DFT results

barium zirconium selenide (Pnma, #62); r²SCAN+rVV10 shifted to the HSE06 gap; static refractive index n(0): 2.86; electronic contribution to the dielectric constant: 8.18; real part of the complex refractive index at 589 nm: 3.36; birefringence Δn at long wavelengths: 0.224; refractive-index anisotropy at 589 nm: 0.513; direct absorption edge (α = 1 μm⁻¹): 1.43 eV